HSE06 run on CGeSi₆Sn₄ (space group #1), biaxially strained by -1% in the (010) plane finished: calculated minimum direct band gap = 0.341 eV
HSE06 run on rhombohedral GeTe, [1-100], [11-20] shear strain component = +4.5% finished: calculated minimum direct band gap = 0.962 eV, strain energy per atom = 6.728 meV per atom, shear stress = 1.737 GPa
r2SCAN run on anatase-type O₂Sn (space group #141) finished: calculated minimum direct band gap = 2.703 eV; vs measured: O2Sn (P42/mnm): band gap = 3.5 eV (approximate)
HSE06 run on Cu₂HgSSe₃Sn (space group #8), -0.5% [001] uniaxial strain finished: calculated minimum direct band gap = 0.457 eV
DD-PBE0 run on KCN (space group Cc), at 2 GPa finished: calculated minimum direct band gap = 9.460 eV, median optical transition energy = 15.51 eV
PBEsol run on Mg2TeO5 (space group Cmcm) (remark: doubtful: two programs disagree under PBEsol) finished: calculated minimum direct band gap = 2.320 eV
r2SCANh run on Pb₅S₃Te₃Zn (space group #156) finished: calculated minimum direct band gap = 1.512 eV, median optical transition energy = 3.281 eV
GW (G0W0 from r2SCAN) run on Ge₂I₆Sr (space group #12), biaxially strained by -1% in the (001) plane finished: calculated minimum direct band gap = 3.538 eV
CAM-B3LYP run on PbAl₂SnO₆ (lead aluminum tin oxide) (space group #38) finished: calculated minimum direct band gap = 5.660 eV, median optical transition energy = 11.89 eV
HSE06+D3 run on Bi₃SbSeTe₅ (space group #6), biaxially strained by -0.5% in the (001) plane finished: calculated minimum direct band gap = 0.620 eV, strain energy per atom = 0.391 meV per atom, mean in-plane stress σ∥ (positive = tensile) = -0.372 GPa
rVV10 run on C₆H₆S₆ (space group #14) finished: calculated minimum direct band gap = 2.116 eV
HSE06@PBE run on CCsNS (space group #57) finished: calculated minimum direct band gap = 5.181 eV
r2SCAN run on LuTaO₄ (lutetium tantalum oxide) (space group #88) finished: calculated minimum direct band gap = 4.901 eV
rev-vdW-DF2 run on F₂O₆P₂Zr (space group #164) finished: calculated minimum direct band gap = 4.194 eV
optB86b-vdW run on C9H11ClN2O (space group P-1) finished: calculated minimum direct band gap = 2.948 eV
DD-r2SCANH run on Sr₂LaTaO₆ (strontium lanthanum tantalum oxide) (space group #148) finished: calculated minimum direct band gap = 6.318 eV
LDA run on C₅N₄ (space group #161) finished: calculated minimum direct band gap = 5.318 eV
HSE06 run on CdCu₄S₄Se₄Si₂Zn (space group #1) finished: calculated minimum direct band gap = 1.973 eV
HSE06 run on Rb2Zn2PAs (space group P3m1) finished: calculated minimum direct band gap = 0.615 eV
r2SCAN run on chalcopyrite As₂GeMg, at a pressure of 0.5 GPa finished: calculated minimum direct band gap = 1.243 eV
r2SCAN run on BiN₂SbSr₆ (space group #225) finished: calculated minimum direct band gap = 0.559 eV
LAK run on LiAlSiGeO6 (space group P2), -0.5% biaxial strain in the (010) plane finished: calculated minimum direct band gap = 5.014 eV
mBJ run on BiCs₆SbTe₆ (space group #160) finished: calculated minimum direct band gap = 1.562 eV
GW (G0W0 from HSE06) run on wurtzite SeZn, -2.25% [1-100] uniaxial strain finished: calculated minimum direct band gap = 2.820 eV; vs measured: unstrained SeZn (wurtzite, P63mc): band gap = 2.8 eV